Computed values

Hf4Al3 (P6/mmm) | r2SCAN | volume-specific absorption cross-section σ_abs/V of a small sphere in H₂O (400–700 nm): 14 μm²/μm³ | volume-specific absorption cross-section σ_abs/V of a small sphere in H₂O (700–1350 nm): 3.8 μm²/μm³
Cs2SrPaSe4 (P2/m) | r2SCAN+rVV10 shifted to the HSE06 gap | long-wavelength index of refraction: 2.11 | high-frequency dielectric constant: 4.45 | refractive index at a wavelength of 589 nm: 2.20 | long-wavelength refractive-index anisotropy: 0.083 | birefringence Δn at 589 nm: 0.108 | direct optical absorption onset E_onset at 1 μm⁻¹: 2.49 eV